random zinc-blende Al0.5In0.5As alloy by DFT-r2SCAN → mean Bader charge on aluminum atoms 2.09 e, mean Bader charge on indium atoms 0.85 e, mean Bader charge on arsenic atoms -1.47 e
gas-phase reaction RuH2(CO)4 → RuH(CO)4 + H by a collision-limit estimate on ωB97M-V//PBE0-D3(BJ) (remark: not checked against measurements) → upper-limit estimate of log10(k∞ / s⁻¹) at T = 200 °C -17.0, upper-limit estimate of log10(k∞ / s⁻¹) at T = 300 °C -11.1, upper-limit estimate of log10(k∞ / s⁻¹) at T = 400 °C -6.9
AB-type thermal ALD process (A = TiF₄, B = Si₂H₆) for TiSi₂ on Si-terminated TiSi₂(111) in the C54 structure, doses: 10 Pa for 2 s then 100 Pa for 10 s, with 5 s purges by a mean-field microkinetic model on r²SCAN+rVV10//rev-vdW-DF2 (worse than guessing on published processes) (remark: this model missed its lab check; some by-products' volatility is assumed; saturation is unsure, as dense layers rebuild the surface; no growth of TiSi2; that may be false, as this functional puts deposition too far uphill; not yet steady) → net Si gain per ALD cycle at a substrate temperature of 100 °C 0.00 atoms/nm², net Ti gain per ALD cycle at a substrate temperature of 100 °C 0.00 atoms/nm²
H₂O adsorbed on RhSi(011) (MnP type, b < a < c setting) with Si termination by detailed balance with unit sticking on r²SCAN+rVV10//rev-vdW-DF2 (remark: the same calculation in rev-vdW-DF2 missed its lab check on binding energies) → log10 k_des(200 °C) in s⁻¹ 7.9, log10 k_des(300 °C) in s⁻¹ 9.1, log10 k_des(400 °C) in s⁻¹ 10.0
LaNi₄B (P6/mmm), r2SCAN-relaxed structure by DFT-HSE06 → mean Fermi velocity vF 5.45 ×10⁵ m/s
rocksalt-structured AlN with 8.33% of its cation sites taken by Mg and 8.33% by Hf, zero external stress, random alloy modelled by one Al₄₀Mg₄Hf₄N₄₈ SQS by r²SCAN+rVV10 → volume per cation 17.46 Å³
gas-phase reaction Pb(OH)2 → Pb(OH) + OH by r²SCAN-D4//PBE0-D3(BJ) (remark: not checked against measurements) → bond-breaking enthalpy at 298 K 326.4 kJ/mol
an isolated pair of neutral Mg and Al atoms, lowest electronic state found, relative to the separate atoms by scalar-relativistic PBE0 (remark: not checked against measurements) → interaction potential at an internuclear distance of 0.1 Å 11596.9 eV, interaction potential at an internuclear distance of 0.125 Å 8144.7 eV, interaction potential at an internuclear distance of 0.15 Å 6018.4 eV, interaction potential at an internuclear distance of 0.2 Å 3578.6 eV, interaction potential at an internuclear distance of 0.25 Å 2262.4 eV, interaction potential at an internuclear distance of 0.3 Å 1499.1 eV
reaction cyclo[CCCHCHCHCH]* → CCHCHCHCHC* on Ru/Si-terminated CsCl-type RuSi(110) by rev-vdW-DF2 → breaking C–C bond length in the transition state 2.04 Å, imaginary frequency of the transition state (magnitude, rigid slab) 388 1/cm, net Bader charge of the adsorbate at the transition state -1.75 e, ZPE difference between transition state and initial state -0.08 eV
vacant O site near the boundary between HfO₂/SiO₂ and a Si₀.₇₅Ge₀.₂₅(001) layer constrained to the in-plane Si lattice constant, 2.6 Å into the amorphous SiO2 from interface 1, the upper (001) face of Si0.75Ge0.25 against SiO2, total charge 0, reaction: among the atoms of Si-Si + H2, a step that breaks H-H and forms Hf-O, Si-H and Si-H by DFT-HSE06 (remark: one path at one site in one model; the reactants have a lower arrangement; not checked against measurements) → energy difference between final and initial states, E_f − Ei -2.46 eV
the reaction cyclo[CH(O)CH2CHCHCHCHCH2CH]* → cyclo[C(O)CH2CHCHCHCHCH2CH]* + H* on Cu(111) by harmonic transition-state theory on rev-vdW-DF2 (remark: this method missed its lab check on barriers) → log10 k_fwd (s⁻¹) at 200 °C 6.9, log10 k_fwd (s⁻¹) at 300 °C 8.2, log10 k_fwd (s⁻¹) at 400 °C 9.1, log10 of the site-normalized backward rate constant in s⁻¹ at unit coverages, 300 °C 3.5
single Al atom on free-standing ML 1T-PtS₂ with a top-bottom S vacancy pair at the shortest possible separation by RPBE on r²SCAN+rVV10 geometries (remark: the same calculation in r2SCAN+rVV10 missed its lab check; the empty opening is metastable) → transition-state energy relative to the isolated atom, for passage through the sheet -2.85 eV, transition-state energy of through-layer migration, adatom on the pristine layer as reference -1.57 eV
slab model of the monoclinic Hf₀.₅Zr₀.₅O₂ (1̄01) surface (P21/c, free-standing, 8 cation layers), interleaved Hf and Zr planes, top and bottom surfaces each with 4 H₂O adsorbed per 35 Å² cell by one-shot HSE06 on r²SCAN+rVV10 orbitals and geometries (remark: this method missed its lab check; some molecules are loosely bound and turn easily; sensitive to the arrangement of H; the k-mesh can miss a band edge) → ionization energy from the bulk VBM averaged over both surfaces 7.68 eV
beta-Ga₂O₃, complex of a N-for-O substitution and an O vacancy, charge 0, spin 1/2, on the O site with 3 Ga at a mean 1.91 Å and the O site with 4 Ga at a mean 2.01 Å, about Cs symmetry, nucleus: O with 3 Ga at 1.84 to 1.94 Å, 3.48 Å from the atom with the most spin, mean of 2 alike by DD-PBE0 on HSE06 geometries (remark: this charge is never the stable one) → ¹⁷O isotropic hyperfine coupling constant -7.82 MHz, anisotropic part b of the ¹⁷O hyperfine interaction (A∥ = a_iso + 2b) -1.41 MHz, ¹⁷O nuclear quadrupole coupling e²Qq/h 6.63 MHz, integrated spin magnetization in the atom's Voronoi volume 0.012 electrons
substitutional Ge atom in the top layer of Rh(110) by rev-vdW-DF2 → height of the germanium atom over the uppermost atoms of the pristine surface -0.01 Å, displacement Δr of Ge from its nominal lattice site 0.01 Å, shortest Ge–Rh distance 2.61 Å, Bader charge on Ge 0.34 e, Δr_max (host atoms) 0.04 Å
dissociation of adsorbed SiH₃Cl into SiH₃* and Cl* on Si-terminated Mo₅Si₃(110) by rev-vdW-DF2 (remark: this method missed its lab check; a lower path, on which other bonds change too, may exist; it probably has a faster way to split) → intrinsic activation energy of the surface step, from the adsorbed reactant 1.01 eV, ETS − E(gas-phase reactant) -0.29 eV
ZrO₂, polar orthorhombic phase (Pca21), biaxially strained (-3%) (101) film, monodomain state, direction 1 the long axis and direction 3 the polar axis, with P measured from fluorite by DFT (LDA) (remark: not checked against measurements) → second-order elastic constant C44 94 GPa, second-order elastic constant C55 104 GPa, second-order elastic constant C66 147 GPa
amorphous InGaZnO4, In atom (neighbours O at 2.15, 2.21, 2.22 and 2.25 Å; H at 2.09 Å; nearest metal Zn at 2.97 Å; 1.85 Å from the defect) with the most spin in its sphere at an O vacancy holding one H (charge 0; as H on metal; the missing O was bonded to 1 In, 1 Ga and 1 Zn; nearest metals In at 1.9 Å, Zn at 2.0 Å, Ga at 2.3 Å, In at 2.8 Å and In at 3.5 Å) by HSE06 on r²SCAN geometries (remark: not checked against measurements; a learned potential made the glass; it may ionize in a larger cell; this method's Ga and In couplings were 30 to 70% too small in two measured radicals; the isotropic part lacks core polarization; this form is never the stable one in HSE06) → isotropic hyperfine constant A_iso of ¹¹⁵In 3700 MHz, weakest principal hyperfine coupling to the indium-115 nucleus 3638 MHz, ¹¹⁵In hyperfine interaction along the principal axis of second-strongest coupling 3642 MHz, principal value of A(¹¹⁵In) with the largest magnitude 3820 MHz
the gas-phase ion-pair formation e⁻ + SiFClBr2 → SiFBr2⁺ + Cl⁻ + e⁻ by r²SCAN-D4//ωB97X-D3(BJ) (remark: not checked against measurements) → thermochemical threshold at 0 K 9.02 eV
InAs (P6₃mc), glide on (101̄0) with slip vector 1/3[1̄21̄0], slip plane in the smaller of the interplanar spacings, 1.24 Å by HSE06 on r²SCAN geometries (remark: not checked against measurements; the cell has little or no gap) → unstable stacking fault energy γ_usf with relaxation only normal to the slip plane 1510 mJ/m²
pristine NiSi(010) in the Pnma setting with b as the smallest lattice parameter, surface Ni atom (bonded to H and 4 Si, and to Ge of the adsorbate; 0.3 Å above the adsorbate-free surface's top heavy atom) beside intact adsorbed GeH4, coverage 0.89 × 10¹⁴ cm⁻² by r²SCAN+rVV10 (remark: the thin slab distorts; the surface is metastable, as it has a lower form; partly dissociated, with a bond stretched by over 18%; at best metastable, as a reacted form is lower) → d(Ni–H) 1.58 Å, shortest Ni–Si bond length 2.27 Å, distance from Ni to its farthest bonded Si neighbor 2.42 Å, d(Ni–Ge_ads) 2.35 Å
elementary step Ta(CH₃)₃* + * → Ta(CH₃)₂* + CH₃* on Al-terminated Al₃Ta(110) by r²SCAN+rVV10//rev-vdW-DF2 (remark: this method puts whole depositions too far uphill) → reaction energy for separately adsorbed reactants and products 0.26 eV
gas-phase ion-pair formation e⁻ + SiMe3(OPh) → SiMe3⁺ + OPh⁻ + e⁻ by B2GP-PLYP-D3(BJ)//ωB97X-D3(BJ) (remark: not checked against measurements) → thermochemical threshold at 0 K 8.28 eV
first transition state in the aqueous cleavage of the Ge-O bond of Ge(OH)3-OH by H3PO4, 3 further explicit waters, etchant at 1 mol/L, associative path; at this point: Ge-O forms and H transfer by B3LYP-D4/C-PCM → Ge–O distance to the leaving group 1.789 Å, imaginary frequency (absolute value) 749 1/cm, forming Ge–O bond distance 2.058 Å, angle between the forming bond and the leaving-group bond 85 deg
S substituting for Mo in an isolated 2H-MoS₂ monolayer biaxially compressed by 2% by dielectric-dependent range-separated hybrid r²SCAN (remark: a charge is only barely stable; such values missed their lab check) → (-/2-) level relative to the valence band maximum 2.97 eV, (-/2-) level's depth below the conduction band minimum 0.05 eV, charge-state transition energy E(-1/-2) on the absolute vacuum scale -3.61 eV
gas-phase reaction IrCl(OH)⁻ → IrCl + OH⁻ by ωB97M-V//ωB97X-D3(BJ) (remark: not checked against measurements) → energy change on dissociation at 0 K 4.53 eV
wurtzite ZnO, complex of an Al-for-Zn substitution and a Zn vacancy, charge +1, spin 1, about Cs symmetry, nucleus: Zn with 4 O at 1.94 to 2.00 Å, 2.0 Å from the atom with the most spin, mean of 2 alike, the higher in isotropic coupling's size of 2 such by DD-PBE0 on HSE06 geometries → zinc-67 nuclear quadrupole coupling constant (NQCC) 16.9 MHz, integrated spin magnetization in the atom's Voronoi volume 0.007 electrons
amorphous mixed oxide of indium, gallium and zinc in the atomic proportions 1:3:2, O atom (bonded to 2 Ga and 2 Zn; 2.77 Å from the defect) at an O vacancy holding one H (charge +1; as H on metal; the missing O was bonded to 1 In, 1 Ga and 1 Zn; nearest metals Zn at 1.7 Å, Ga at 2.0 Å, In at 2.6 Å, Ga at 3.1 Å and Ga at 3.2 Å) by DFT-r2SCAN (remark: such values missed their lab check; a learned potential made the glass) → ¹⁷O NMR quadrupolar coupling parameter C_Q -2.04 MHz, electric-field-gradient (EFG) asymmetry η 0.83
untwisted (0°) bilayer of SnS₂ atop GaSe with the bottom-to-top stacking sequence AbbA CaB, site order bottom to top, uppercase = anion, coherently strained layers by DFT (LDA) (remark: not checked against measurements) → VBM relative to the vacuum level above -6.000 eV, energy of the conduction band bottom with the top-side vacuum level set to zero -5.520 eV
pristine Ru(0001), reaction Ru(tmm)(CO)3 → Ru(tmm)(CO)2* + CO* (Ru(tmm)(CO)3 = tricarbonyl(trimethylenemethane)ruthenium) at a full inhibitor layer of ethanethiol (bound by EtSH → C2H5S* + ½ H2; 6.3 per nm²), supercell area of 1.57 nm² by optB88-vdW//r²SCAN+rVV10 (remark: not checked against measurements; a spectator ligand has slipped on or left its metal; the inhibitors move aside, over an unknown barrier) → energy change of reaction from isolated reactants to adsorbed products 2.36 eV
substitutional Si_Hf defect at the (010) 180° domain wall of Pca2_1 Hf₀.₅Zr₀.₅O₂, tetragonal pattern unchanged across the wall, polar layers unshifted, cations ordered in alternating planes ⊥ c, charge q = 0, defect position (0, 0, 0) in nonpolar parent-cell coordinates, wall area 53 Å²/defect, non-crossing wall motion (each O stays in its own cation tetrahedron) by PBEsol on r²SCAN+rVV10 geometries (remark: not checked against measurements) → pristine-wall migration barrier for the same area of wall 0.127 eV
amorphous HfO2 with 6.7 OH per nm², bis(cyclopentadienyl)dimethylhafnium adsorbed, 1.19 nm² cell by transition-state theory on optB88-vdW//r²SCAN+rVV10 (remark: not checked against measurements; one patch of a glass that a learned potential made) → molecular desorption activation energy from the local Arrhenius slope at 250 °C 1.22 eV, log10 of the first-order rate constant for molecular desorption in s⁻¹ at 150 °C 3.2, log10 of the first-order rate constant for molecular desorption in s⁻¹ at 250 °C 6.0, log10 of the first-order rate constant for molecular desorption in s⁻¹ at 350 °C 7.9, log10 of the first-order rate constant for molecular desorption in s⁻¹ at 450 °C 9.2